a mean-field microkinetic model on r2SCAN+rVV10//rev-vdW-DF2 (worse than guessing on published processes) predicts that thermal ALD of CuAl on Al/Cu-terminated η2-CuAl(001) (axes b < c < a) from Cu(hfac)(cod), then Al(CH3)2Cl, then H2 (doses: 10 Pa for 2 s then 100 Pa for 10 s then 100 Pa for 10 s, with 5 s purges, cod: 1,5-cyclooctadiene, hfac: hexafluoroacetylacetonate) (remark: this model missed its lab check; the precursor already loosens a ligand as it lands; the model has no sink for the precursor's carbon, so any that stays limits growth; saturation is unsure, as dense layers rebuild the surface; no growth of CuAl, with solid Al2O3 favoured; that may be false, as this functional puts deposition too far uphill) has a net growth per cycle of aluminum at a deposition temperature of 100 °C of 0.00 atoms/nm² and a net growth per cycle of copper at a deposition temperature of 100 °C of 0.00 atoms/nm².